Relaxed structures from a DFT study of interstitial Ni at the P core of the 90° Shockley partial in GaP (F-43m)

They can include metastable forms and reference structures, such as a clean host or a free molecule. Learned potentials proposed many of the starting structures, and made any amorphous part.

The host after the guest has left (288 Ga and 288 P atoms), relaxed in r2SCAN:
576
Lattice="18.8726 -18.9398 0.0166 21.1277 18.9398 -0.0294 0 0 15.4207" pbc="T T T"
P 23.919 -9.839 0.01
Ga 19.503 -9.076 0.006
Ga 26.135 -9.074 0.007
P 19.549 -6.712 0.015
P 26.16 -6.721 0.03
Ga 8.268 -5.869 0.003
Ga 21.778 -5.915 0.021
P 21.901 -3.552 0.03
P 15.236 -3.544 0.002
Ga 17.508 -2.761 0.015
Ga 24.126 -2.747 0.036
P 3.285 -0.396 0.043
P 17.841 -0.413 0.018
P 24.408 -0.389 0.04
Ga 7.588 0.393 0.038
Ga 20.071 0.401 0.013
Ga 26.629 0.427 0.04
P 20.333 2.756 0.02
P 13.812 2.881 0.002
Ga 16.006 3.594 0.015
Ga 22.567 3.566 0.028
P 16.076 5.936 0.017
P 22.679 5.927 0.015
P 29.394 5.894 0.042
Ga 11.67 6.703 -0.011
Ga 18.281 6.709 0.011
Ga 24.913 6.722 0.022
P 11.667 9.042 0.002
P 18.301 9.062 0.003
P 24.952 9.085 -0.001
Ga 13.884 9.776 0.038
Ga 20.507 9.865 -0.008
Ga 27.188 9.879 0.003
P 27.165 12.246 -0.02
Ga 28.376 -5.985 0.051
P 28.436 -3.626 0.085
P 27.017 2.767 0.05
Ga 29.312 3.517 0.114
P 13.867 12.116 0.081
Ga 30.643 -2.946 0.226
Ga 13.395 0.581 0.243
P 31.083 -0.637 0.68
Ga 11.166 0.58 1.296
P 33.196 -0.598 1.52
P 11.78 -3.426 1.785
Ga 37.666 0.4 1.777
P 10.549 2.825 1.827
P 21.045 18.532 1.834
P 16.287 -16.178 1.871
Ga 18.515 -15.376 1.898
P 18.411 -13.018 1.914
P 25.035 -12.981 1.913
Ga 13.896 -12.261 1.914
Ga 20.634 -12.228 1.924
P 13.904 -9.873 1.918
P 20.608 -9.867 1.932
P 27.216 -9.863 1.93
Ga 29.439 -9.153 1.946
Ga 16.151 -9.074 1.93
Ga 22.823 -9.071 1.94
Ga 9.439 -9.023 1.937
P 16.199 -6.701 1.941
P 22.858 -6.713 1.949
P 9.454 -6.627 1.926
Ga 18.448 -5.919 1.945
Ga 11.716 -5.813 1.866
P 4.825 -3.52 1.925
Ga 33.716 -2.913 1.867
Ga 14.135 -2.7 1.911
P 17.045 2.749 1.945
P 4.064 2.767 1.902
Ga 32.783 3.418 1.886
Ga 6.235 3.612 1.881
Ga 12.713 3.662 1.908
P 32.773 5.827 1.89
P 19.363 5.907 1.94
P 12.761 5.99 1.936
Ga 8.364 6.738 1.881
Ga 14.982 6.694 1.946
Ga 21.579 6.715 1.943
P 21.616 9.079 1.924
P 28.328 9.087 1.935
Ga 17.191 9.83 1.929
Ga 23.838 9.882 1.925
P 17.155 12.185 1.912
P 23.813 12.247 1.903
Ga 19.345 13.004 1.893
Ga 26.042 13.055 1.909
P 19.225 15.367 1.854
Ga 21.416 16.176 1.861
P 29.434 -6.819 1.963
Ga 31.633 -6.084 2.04
Ga 25.074 -5.937 1.955
P 18.577 -3.555 1.958
P 25.162 -3.576 1.964
Ga 20.823 -2.752 1.959
Ga 27.368 -2.812 1.989
Ga 7.06 -2.677 1.965
P 14.646 -0.385 1.99
P 21.102 -0.395 1.968
P 27.611 -0.448 1.962
Ga 4.441 0.411 1.954
Ga 16.847 0.386 1.975
Ga 23.335 0.422 1.963
P 30.44 2.639 2.047
P 23.665 2.772 1.966
Ga 19.257 3.546 1.954
Ga 25.93 3.564 1.988
P 26.033 5.929 1.957
Ga 28.289 6.702 1.976
P 14.993 9.034 1.959
P 6.727 -0.324 2.087
P 31.584 -3.747 2.169
Ga 29.782 0.344 2.375
P 11.322 -0.349 3.526
Ga 34.284 0.385 3.605
P 36.577 -0.417 3.68
P 19.631 -16.174 3.824
Ga 21.842 -15.377 3.845
P 15.058 -13.027 3.834
Ga 17.295 -12.231 3.843
Ga 12.794 -9.025 3.841
P 12.819 -6.632 3.827
P 34.833 -3.617 3.808
Ga 3.63 -2.755 3.835
Ga 10.763 -2.641 3.766
P 3.275 -0.399 3.825
Ga 1.039 0.405 3.776
P 34.029 2.732 3.776
P 13.741 2.76 3.826
P 7.275 2.891 3.831
Ga 36.28 3.548 3.774
Ga 9.474 3.655 3.771
P 9.463 5.995 3.803
Ga 31.669 6.678 3.833
P 18.291 9.039 3.85
Ga 20.495 9.855 3.846
P 20.46 12.218 3.82
P 27.22 12.304 3.834
Ga 16.049 12.958 3.835
Ga 22.67 13.019 3.821
P 22.549 15.379 3.792
Ga 18.117 16.168 3.771
P 21.736 -13.021 3.852
Ga 23.943 -12.229 3.855
P 10.558 -9.864 3.857
P 17.276 -9.866 3.853
P 23.906 -9.876 3.865
Ga 19.508 -9.077 3.861
Ga 26.115 -9.114 3.863
P 26.119 -6.773 3.88
P 19.553 -6.715 3.869
Ga 28.338 -6.091 3.887
Ga 15.088 -5.875 3.868
Ga 21.778 -5.917 3.876
Ga 8.341 -5.764 3.859
P 28.324 -3.769 3.892
P 21.9 -3.556 3.885
P 15.19 -3.506 3.884
P 8.361 -3.351 3.861
Ga 24.122 -2.762 3.893
Ga 17.484 -2.745 3.889
P 24.379 -0.403 3.897
Ga 13.533 0.382 3.899
Ga 20.077 0.4 3.93
Ga 26.583 0.391 3.864
P 27.057 2.726 3.916
P 20.342 2.757 3.887
Ga 15.952 3.528 3.866
Ga 22.576 3.566 3.894
P 16.049 5.887 3.87
P 22.69 5.932 3.874
P 29.417 5.863 3.912
Ga 11.669 6.737 3.862
Ga 18.258 6.681 3.864
Ga 24.925 6.734 3.879
P 11.665 9.072 3.873
P 24.973 9.106 3.854
Ga 13.89 9.782 3.888
Ga 27.214 9.918 3.855
P 13.878 12.118 3.92
P 17.828 -0.397 3.95
Ga 29.385 3.471 3.982
Ga 30.445 -2.935 4.095
Ga 7.726 0.584 4.086
P 29.872 -0.626 4.636
Ga 9.943 0.577 5.159
P 27.837 -0.591 5.606
P 33.44 -0.47 5.581
Ga 37.735 0.405 5.62
P 16.291 -16.176 5.732
Ga 33.743 -2.839 5.73
P 10.515 2.823 5.683
Ga 8.368 6.733 5.746
P 17.165 12.168 5.745
Ga 19.352 13.003 5.743
P 19.24 15.368 5.7
Ga 21.432 16.18 5.716
P 21.117 18.543 5.682
Ga 18.519 -15.378 5.755
P 18.415 -13.017 5.773
P 25.034 -12.978 5.796
Ga 13.946 -12.211 5.766
Ga 20.637 -12.229 5.782
P 20.609 -9.867 5.79
P 27.22 -9.86 5.791
P 13.929 -9.838 5.765
Ga 16.173 -9.057 5.78
Ga 22.823 -9.074 5.792
Ga 29.436 -9.12 5.819
Ga 9.441 -9.024 5.786
P 29.435 -6.78 5.834
P 16.218 -6.693 5.784
P 22.856 -6.717 5.805
P 9.453 -6.629 5.786
Ga 25.072 -5.955 5.811
Ga 18.466 -5.912 5.799
Ga 11.713 -5.815 5.774
P 18.603 -3.553 5.806
P 25.15 -3.6 5.827
P 4.798 -3.543 5.759
P 11.766 -3.425 5.777
Ga 27.358 -2.901 5.81
Ga 20.852 -2.751 5.823
Ga 7.019 -2.691 5.766
Ga 14.092 -2.68 5.833
P 6.47 -0.378 5.837
P 21.186 -0.399 5.844
Ga 4.279 0.402 5.787
P 17.021 2.747 5.803
P 4.053 2.771 5.762
P 23.686 2.772 5.824
Ga 19.244 3.54 5.805
Ga 32.916 3.547 5.761
Ga 6.235 3.614 5.779
Ga 12.718 3.571 5.759
Ga 25.949 3.555 5.824
P 12.748 5.928 5.777
P 19.355 5.904 5.793
P 26.043 5.923 5.807
P 32.841 5.914 5.755
Ga 14.963 6.673 5.796
Ga 21.572 6.711 5.794
Ga 28.295 6.707 5.818
P 14.987 9.019 5.806
P 21.61 9.075 5.775
P 28.329 9.09 5.785
Ga 17.189 9.814 5.771
Ga 23.833 9.876 5.775
P 23.802 12.238 5.751
Ga 26.029 13.041 5.751
Ga 31.646 -6.065 5.856
P 31.624 -3.722 5.923
Ga 16.687 0.395 5.867
Ga 23.425 0.417 5.861
P 30.685 2.708 5.909
P 14.391 -0.329 5.959
Ga 31.32 0.415 6.146
P 9.787 -0.37 7.369
Ga 34.579 0.379 7.445
P 34.87 -3.676 7.623
Ga 10.403 -2.662 7.611
P 36.769 -0.425 7.581
Ga 9.487 3.627 7.627
Ga 18.147 16.144 7.632
P 19.629 -16.171 7.688
Ga 21.838 -15.373 7.704
P 15.072 -13.009 7.695
P 21.745 -13.009 7.711
Ga 17.306 -12.216 7.705
Ga 23.943 -12.183 7.712
P 17.284 -9.85 7.713
P 10.562 -9.849 7.716
P 23.926 -9.832 7.721
Ga 19.517 -9.064 7.72
Ga 26.142 -9.062 7.719
Ga 12.807 -9.043 7.698
P 12.85 -6.667 7.682
P 19.565 -6.7 7.731
P 26.174 -6.705 7.74
Ga 8.266 -5.868 7.713
Ga 15.112 -5.897 7.714
Ga 21.797 -5.905 7.739
P 8.175 -3.509 7.709
P 15.243 -3.538 7.717
Ga 17.517 -2.756 7.735
Ga 3.656 -2.745 7.697
P 3.295 -0.393 7.75
P 17.858 -0.408 7.742
P 24.639 -0.399 7.725
Ga 1.051 0.406 7.68
Ga 7.581 0.394 7.746
Ga 20.096 0.4 7.749
P 27.131 2.745 7.728
P 34.08 2.712 7.663
P 7.324 2.78 7.686
P 20.339 2.758 7.735
P 13.808 2.881 7.713
Ga 16.001 3.597 7.727
Ga 22.574 3.565 7.74
Ga 36.303 3.567 7.654
P 16.073 5.938 7.726
P 22.681 5.927 7.725
P 29.436 5.875 7.739
P 9.457 5.971 7.669
Ga 11.668 6.713 7.703
Ga 18.277 6.711 7.717
Ga 24.917 6.717 7.726
Ga 31.68 6.699 7.689
P 11.665 9.055 7.721
P 18.302 9.062 7.703
P 24.953 9.083 7.706
Ga 13.885 9.782 7.731
Ga 20.506 9.868 7.699
Ga 27.188 9.881 7.708
P 20.469 12.228 7.675
P 27.163 12.248 7.687
Ga 16.067 12.916 7.668
Ga 22.681 13.028 7.678
P 22.568 15.388 7.651
Ga 28.39 -5.95 7.761
P 28.46 -3.578 7.773
P 21.939 -3.539 7.753
Ga 24.178 -2.743 7.767
Ga 26.976 0.389 7.751
Ga 29.43 3.484 7.799
P 13.875 12.123 7.754
Ga 30.691 -2.914 7.907
Ga 13.386 0.581 7.954
P 31.359 -0.618 8.326
Ga 11.159 0.581 9.006
P 33.416 -0.651 9.2
P 11.777 -3.424 9.495
Ga 37.775 0.415 9.529
P 10.546 2.827 9.537
P 16.311 -16.17 9.605
Ga 18.532 -15.365 9.621
P 18.425 -13.007 9.631
P 25.039 -12.973 9.626
Ga 13.918 -12.24 9.626
Ga 20.646 -12.216 9.639
P 13.917 -9.857 9.631
P 20.624 -9.853 9.646
P 27.221 -9.848 9.644
Ga 16.163 -9.062 9.642
Ga 9.44 -9.018 9.647
P 9.453 -6.623 9.636
Ga 11.716 -5.81 9.577
P 4.822 -3.519 9.636
Ga 33.808 -2.973 9.562
Ga 14.132 -2.698 9.621
P 4.064 2.771 9.614
Ga 32.851 3.459 9.604
Ga 6.235 3.617 9.594
Ga 12.71 3.663 9.617
P 19.36 5.915 9.648
P 26.049 5.914 9.645
P 32.802 5.856 9.606
P 12.76 5.991 9.645
Ga 8.366 6.749 9.594
Ga 21.576 6.72 9.648
P 21.613 9.083 9.632
P 28.331 9.087 9.634
Ga 17.195 9.818 9.63
Ga 23.837 9.884 9.631
P 17.167 12.166 9.604
P 23.81 12.249 9.612
Ga 19.355 12.994 9.603
Ga 26.04 13.056 9.618
P 19.247 15.354 9.567
Ga 21.434 16.171 9.577
P 21.117 18.533 9.57
Ga 22.841 -9.052 9.654
Ga 29.437 -9.121 9.664
P 29.439 -6.777 9.685
P 16.211 -6.69 9.654
P 22.89 -6.691 9.664
Ga 31.661 -6.107 9.721
Ga 18.462 -5.908 9.659
Ga 25.111 -5.904 9.672
P 18.601 -3.544 9.672
P 25.246 -3.538 9.694
Ga 27.474 -2.763 9.725
Ga 7.057 -2.677 9.676
Ga 20.856 -2.741 9.675
P 14.641 -0.383 9.698
P 21.204 -0.39 9.669
Ga 4.438 0.414 9.669
Ga 16.839 0.391 9.683
Ga 23.491 0.407 9.658
P 17.043 2.754 9.654
P 23.702 2.768 9.656
Ga 25.969 3.54 9.661
Ga 19.254 3.554 9.66
Ga 14.978 6.699 9.653
Ga 28.3 6.701 9.659
P 14.99 9.039 9.66
P 31.663 -3.782 9.813
P 27.942 -0.416 9.785
P 6.725 -0.323 9.798
P 30.525 2.71 9.784
Ga 30.216 0.383 10.076
P 11.317 -0.349 11.235
Ga 34.361 0.352 11.239
P 36.631 -0.428 11.389
P 19.642 -16.169 11.547
P 15.055 -13.033 11.549
P 12.819 -6.631 11.538
P 34.883 -3.691 11.507
Ga 10.76 -2.641 11.476
Ga 1.059 0.409 11.52
P 34.028 2.691 11.503
P 13.741 2.76 11.533
P 7.275 2.89 11.541
Ga 36.275 3.543 11.5
Ga 9.473 3.656 11.481
P 9.463 5.995 11.512
Ga 31.667 6.685 11.541
P 20.459 12.215 11.538
P 27.219 12.303 11.541
Ga 16.073 12.903 11.538
Ga 22.67 13.016 11.536
P 22.551 15.376 11.514
Ga 18.144 16.153 11.485
Ga 21.851 -15.368 11.562
P 21.748 -13.008 11.566
Ga 17.294 -12.23 11.558
Ga 23.955 -12.209 11.568
P 10.558 -9.86 11.568
P 17.28 -9.865 11.565
P 23.93 -9.849 11.578
Ga 19.515 -9.071 11.572
Ga 26.14 -9.069 11.578
Ga 12.793 -9.023 11.552
P 19.569 -6.707 11.58
P 26.171 -6.712 11.6
Ga 28.388 -5.974 11.621
Ga 15.088 -5.873 11.577
Ga 21.798 -5.902 11.588
Ga 8.339 -5.763 11.57
P 15.19 -3.504 11.591
P 21.943 -3.54 11.597
P 8.359 -3.351 11.572
Ga 3.632 -2.757 11.553
Ga 17.485 -2.742 11.59
Ga 24.179 -2.737 11.616
P 3.288 -0.399 11.553
P 17.839 -0.394 11.641
P 24.529 -0.385 11.622
Ga 13.528 0.383 11.607
Ga 20.094 0.402 11.601
P 20.348 2.76 11.582
P 27.057 2.77 11.623
Ga 15.95 3.534 11.574
Ga 22.585 3.565 11.582
P 16.046 5.894 11.579
P 22.692 5.931 11.571
P 29.409 5.9 11.609
Ga 11.669 6.738 11.57
Ga 18.257 6.684 11.575
Ga 24.929 6.729 11.57
P 18.288 9.042 11.563
P 11.666 9.074 11.58
P 24.973 9.102 11.555
Ga 13.892 9.777 11.597
Ga 20.495 9.853 11.559
Ga 27.214 9.916 11.557
P 13.884 12.109 11.627
P 28.46 -3.611 11.659
Ga 26.789 0.421 11.665
Ga 29.343 3.526 11.681
Ga 30.675 -2.954 11.779
Ga 7.725 0.584 11.799
P 31.186 -0.643 12.163
Ga 9.943 0.577 12.871
P 33.275 -0.641 13.031
Ga 33.764 -2.957 13.41
Ga 37.702 0.397 13.355
P 10.516 2.822 13.392
P 19.235 15.364 13.43
Ga 21.427 16.179 13.438
P 21.094 18.541 13.41
P 16.288 -16.182 13.45
Ga 18.518 -15.377 13.471
P 18.414 -13.017 13.486
P 25.035 -12.977 13.507
Ga 13.902 -12.253 13.474
Ga 20.638 -12.223 13.493
P 13.908 -9.868 13.474
P 20.616 -9.86 13.501
P 27.219 -9.861 13.501
Ga 16.156 -9.075 13.489
Ga 22.833 -9.057 13.502
Ga 29.432 -9.127 13.524
Ga 9.438 -9.023 13.496
P 29.436 -6.789 13.546
P 16.209 -6.706 13.491
P 22.879 -6.695 13.516
P 9.452 -6.629 13.496
Ga 18.457 -5.92 13.503
Ga 25.099 -5.908 13.527
Ga 11.711 -5.816 13.484
P 18.595 -3.559 13.506
P 4.8 -3.547 13.474
P 25.222 -3.544 13.549
P 11.765 -3.426 13.486
Ga 20.843 -2.753 13.514
Ga 7.02 -2.693 13.48
Ga 14.091 -2.68 13.539
P 21.163 -0.4 13.519
Ga 4.286 0.402 13.511
Ga 23.391 0.423 13.515
P 17.024 2.749 13.507
P 4.058 2.771 13.477
P 23.669 2.778 13.521
Ga 32.8 3.44 13.456
Ga 19.249 3.54 13.506
Ga 6.239 3.614 13.49
Ga 12.72 3.569 13.468
Ga 25.921 3.581 13.535
P 32.784 5.841 13.459
P 12.75 5.925 13.484
P 19.357 5.904 13.502
P 26.03 5.942 13.511
Ga 8.368 6.732 13.455
Ga 14.964 6.676 13.509
Ga 21.577 6.707 13.499
Ga 28.281 6.721 13.525
P 14.984 9.022 13.524
P 21.611 9.072 13.486
P 28.324 9.1 13.494
Ga 17.19 9.81 13.493
Ga 23.835 9.869 13.483
P 17.162 12.162 13.477
P 23.803 12.233 13.463
Ga 19.349 12.999 13.462
Ga 26.03 13.036 13.463
Ga 31.655 -6.119 13.587
Ga 27.444 -2.761 13.585
P 6.475 -0.379 13.555
P 27.831 -0.409 13.646
Ga 16.689 0.396 13.56
P 30.475 2.69 13.632
P 31.642 -3.798 13.691
P 14.392 -0.328 13.662
Ga 30.109 0.36 13.964
P 9.794 -0.371 15.081
Ga 34.283 0.343 15.108
P 36.572 -0.43 15.238
Ga 10.407 -2.663 15.322
P 34.004 2.688 15.347
Ga 36.257 3.539 15.347
Ga 9.49 3.624 15.337
Ga 18.109 16.155 15.343
P 19.63 -16.175 15.398
Ga 21.838 -15.375 15.414
P 15.041 -13.035 15.401
P 21.742 -13.013 15.42
Ga 17.283 -12.233 15.411
Ga 23.94 -12.188 15.422
P 10.552 -9.865 15.423
P 17.268 -9.866 15.42
Ga 12.796 -9.056 15.405
P 12.844 -6.677 15.39
Ga 15.105 -5.905 15.421
P 34.834 -3.663 15.373
P 8.178 -3.51 15.421
Ga 3.654 -2.748 15.411
Ga 1.037 0.401 15.395
P 7.327 2.777 15.397
P 9.458 5.966 15.377
Ga 31.653 6.677 15.397
P 20.468 12.226 15.392
Ga 16.051 12.924 15.398
Ga 22.68 13.024 15.39
P 22.566 15.385 15.367
